DFT results

hafnium ruthenium silicide (Hf<sub>2</sub>RuSi<sub>2</sub>) (P4/mbm) by DFT-r2SCAN => D(E) averaged from about 0.2 eV below to about 0.2 eV above E<sub>F</sub> 0.320 states/eV per atom
Co2PtNi8 (C2/m) by vdW-DF-C09 => D(E) averaged from about 0.4 eV below to about 0.4 eV above E<sub>F</sub> 1.343 states/eV per atom, spin polarization around the Fermi energy -58.99 %, largest local magnetic moment (spin contribution) 1.709 μB
yttrium silver zirconium sulfide (YAgZrS<sub>4</sub>) (Imma), I<sub>S</sub> defect (next to 1 Ag, 2 Y and 1 Zr), 1-in-16 replacement by DFT-r2SCAN => lattice parameter a 7.548 Å, unit-cell edge length b 8.033 Å, cell parameter along the c axis 11.07 Å, mean dopant-site bond length (CN = 4) 3.080 Å, relative change in mean atomic volume 1.273 %
Mg-Rh-Cu compound Mg<sub>3</sub>RhCu<sub>2</sub> (P4/mmm) by HISS => calculated band-gap energy 0.0 eV
Zn<sub>3</sub>HgSe<sub>3</sub>Te (P3m1), neutral V<sub>Te</sub> defect, 32-atom simulation cell, with respect to the elemental phases by DFT-r2SCAN => formation energy E<sub>f</sub> 0.2 eV
CaNiSi3 (I4mm), (100) surface, 8.1 Å film by HSE12s => calculated band-gap energy 0.0 eV
SbSe (C2/m), 2D form, 2-layer-thick film by HSE06+D3(BJ) => IP 4.9 eV
Ni-Ag-Cu compound NiAgCu<sub>5</sub> (I4mm) by DFT-r2SCAN => D(E) averaged from about 0.2 eV below to about 0.2 eV above E<sub>F</sub> 0.397 states/eV per atom
Fe-Ir-Ga compound Fe<sub>6</sub>IrGa (R-3m), neutral V<sub>Ir</sub> defect, 32-atom simulation cell, with respect to the elemental phases by r2SCAN+rVV10 => formation energy E<sub>f</sub> 2.6 eV
Al<sub>2</sub>B<sub>4</sub>AsP<sub>3</sub>Sb<sub>2</sub> (Cm) by DFT (LDA) => calculated band-gap energy 0.4 eV
Al<sub>2</sub>CuAsSe<sub>2</sub> (I-4m2), Sb<sub>Se</sub> defect, 1-in-10 replacement by AK13 => total spin moment m<sub>s</sub> of the cell 1 μB, largest local magnetic moment (spin contribution) 0.200 μB
Hf-In-Sn compound Hf<sub>4</sub>InSn (P4/mcc), (101) slab, 4.3 Å thick layer by DFT-HSE06 => D(E) averaged from about 0.2 eV below to about 0.2 eV above E<sub>F</sub> 0.907 states/eV per atom
ordered GaSe<sub>0.5</sub>S<sub>0.5</sub> (R3m), 2D form, 1L by rev-vdW-DF2 (remark: doubtful) => IP 6.3 eV
cesium tantalum iodide (Cs<sub>2</sub>TaI<sub>6</sub>) (Fm-3m) by PET-OMat-S (machine-learned potential) => ΔH<sub>f</sub> -1.1 eV per atom
BaIrAs2, (001) film, about 11 Å thick (on the ordered crystal's own axes), with Co for the outermost Ir by DFT-PBEsol => calculated band-gap energy 0.0 eV
Co-Au-Cu-Sn compound Co<sub>2</sub>AuCu<sub>3</sub>Sn<sub>6</sub> (P312), (11-20) slab, 7.0 Å thick layer by AM05 => D(E) averaged from about 0.2 eV below to about 0.2 eV above E<sub>F</sub> 0.525 states/eV per atom
ThCsS<sub>2</sub>F (P2<sub>1</sub>/m) by HSE12 => calculated minimum vertical band gap 4.253 eV
Pt-Cu compound Pt<sub>5</sub>Cu<sub>7</sub> (Cmmm) by DFT-PBEsol => calculated band-gap energy 0.0 eV
GeTe (P212121) by HSE03 => calculated minimum vertical band gap 1.038 eV
Ir-Pt compound Ir<sub>2</sub>Pt (P-3m1), (0001) slab, 20.0 Å thick layer by DFT-HSE06 => calculated band-gap energy 0.0 eV
silver aluminum selenide (AgAlSe<sub>2</sub>) (P3m1), (11-20) slab, 3.7 Å thick layer by DFT-PBEsol => CBM depth below vacuum 3.4 eV
SnGe<sub>3</sub>S<sub>2</sub>Se<sub>2</sub> (R3m), neutral Sn<sub>Ge</sub> defect (site 2 of 3), 32-atom simulation cell, with respect to the elemental phases by DFT-r2SCAN (remark: doubtful: it relaxed to a cell whose proportions differ from the given one's by over 8%) => formation energy E<sub>f</sub> -0.3 eV
Hf3Cu (P4/mmm), (110) surface, 8.8 Å film by rVV10 => WF 4.3 eV
V-Cr compound VCr<sub>3</sub> (P4/mmm), Mn<sub>V</sub> defect, 1-in-8 replacement by DFT-HSE06 => D(E) averaged from about 0.4 eV below to about 0.4 eV above E<sub>F</sub> 0.418 states/eV per atom
VAu3 (P63/mmc) by DFT-r2SCAN (remark: not the ground state) => mean atomic volume 17 Å^3/atom
barium lutetium oxide (Ba<sub>2</sub>Lu<sub>2</sub>O<sub>5</sub>) (Ima2), neutral V<sub>Ba</sub> defect, 36-atom simulation cell, with respect to the elemental phases by DFT-r2SCAN => formation energy E<sub>f</sub> 8.1 eV
Mg-Y-Ga compound Mg<sub>3</sub>Y<sub>4</sub>Ga (P4/mmm), Ag<sub>Mg</sub> defect (next to 6 Mg and 8 Y), 1-in-12 replacement by optB88-vdW => D(E) averaged from about 0.4 eV below to about 0.4 eV above E<sub>F</sub> 0.912 states/eV per atom
Cd<sub>2</sub>Al<sub>10</sub>Ag<sub>3</sub>Au<sub>9</sub>Sr<sub>6</sub> (P2), near configuration by r2SCAN+SOC (remark: doubtful: it includes the strain energy of another functional's geometry) => pair interaction energy (negative = attractive) 0.050 eV
palladium silicide (Pd<sub>2</sub>Si) (P31m), Cd<sub>Pd</sub> defect (11-fold site), 1-in-18 replacement by DFT-HSE06 (remark: doubtful: it includes the strain energy of another functional's geometry) => substitutional energy 1.4 eV
yttrium aluminum selenide (Y<sub>4</sub>AlSe<sub>2</sub>) (Cmcm), (110) slab, 7.6 Å thick layer by optPBE-vdW => WF 3.4 eV
Ag-Cu compound Ag<sub>4</sub>Cu, thin film exposing the (0001) face, slab thickness ca. 11 Å, Miller indices {111} in the underlying cubic lattice, Au substitution at the outermost Ag positions by DFT-PBEsol (remark: doubtful) => WF 5.1 eV
Pt2B (P63/mmc), (10-11) surface, 9.8 Å film by optPBE-vdW => WF 5.3 eV